Computed values

Formula; Space group; Theory; Result
Sc₄PtGa₁₂ intermetallic; Im3̄m, cubic; DFT-r2SCAN; "Sc 3d orbital occupancy per atom 2.0; normalized first moment of the occupied Sc 3d projected density of states about EF -2.26 eV; Pt 5d orbital occupancy per atom 8.9; normalized first moment of the occupied Pt 5d projected density of states about EF -4.47 eV; Ga 4s orbital occupancy per atom 1.1; normalized first moment of the occupied Ga 4s projected density of states about EF -6.74 eV"
Sr₂CoRhIn₄ intermetallic; Amm2, orthorhombic; DFT-r2SCAN; volume 24.4 Å³ per atom
silver indium telluride (AgIn₅Te₈); F4̄3m, cubic; r2SCAN+rVV10; "solar absorptance αs (opaque) 65 %; visible transmittance T_vis at a film thickness of 10 nm 43 %; average interband dielectric loss factor ε″ over the 800–2500 nm band 3.1"
calcium silver chloride (CaAg₄Cl₆); Cm, monoclinic; r2SCAN+rVV10 shifted to the HSE06 gap; "refractive index at 589 nm nearly normal to the ab plane 1.96; refractive index nb at 589 nm 1.97; refractive index at 589 nm in a direction 6° from the a axis 2.03"